Computed values

compound  space group  case  theory  remark  electron effective mass [m0]
K₃SbTe₄  R3c, #161  -2.4% uniaxial strain parallel to [112̄0]  PW91  -  0.45
ordered PbHf₀.₅Ti₀.₅O₃  Fm3̄m, #225  -  mBJ  doubtful  1.10
HfWO₅  Pm, #6  [010]–[001] shear strain: +3.6%  mBJ  -  0.94
HfSiO4  Cmmm  +4.5% shear strain between [010] and [100]  WC  -  0.54
Mg₂ZnO₃  P3m1, #156  (0001)-plane biaxial strain: -0.8%  mBJ  -  0.45
ScGe2SbTe5  P3m1  +0.75% biaxial strain in the (0001) plane  LDA  -  0.27
ordered Mg₀.₂₅Zn₀.₇₅O  Amm2, #38  -2% uniaxial strain parallel to [100]  PBEsol  -  0.22
ordered W₀.₇₅Mo₀.₂₅Se₁.₇₅Te₀.₂₅  Cm, #8  [001]–[010] shear strain: +2.25%  PBE  doubtful: the k-points may have missed a band edge, or a crossing of bands  0.61